DFT results

With RPBE on r²SCAN geometries, we obtain for lithium diffusion by exchange with a vacancy in Ni$_2$Al$_3$ (P$\bar{3}$m1) (on Al's site, paired with a vacancy of Al, rich limits set by the pure elements or spontaneous vacancies, ignoring other compounds) (remark: the same calculation in r2SCAN missed its lab check; an upper bound; diffusion in real samples may be far faster) an activation energy of diffusion with equilibrium vacancies (Ni-rich) of 2.47 eV and an activation energy of diffusion with equilibrium vacancies (Al-rich) of 3.46 eV.

With PBEsol on r²SCAN geometries, we obtain for migration of the $\mathrm{Os_{N}}$–$\mathrm{V_{N}}$ pair in TiAlN$_2$ (I4$_1$/amd) (an ordered alloy) (remark: the same calculation in r2SCAN missed its lab check; diffusion in real samples may be far faster) an activation energy of diffusion with equilibrium vacancies (against N2) of 6.00 eV.